First-principles data

* NbVN$_{2}$ (P6$_{3}$/mmc), using the VMoN$_{2}$ cell parameters: vdW-DF2 density of states N(E) averaged over approximately E$_{F}$ ± 0.2 eV 0.290 states/eV per atom
* In$_{2}$PAs (P$\bar{4}$m2), under 2 GPa: TPSS calculated lowest direct bandgap 0.258 eV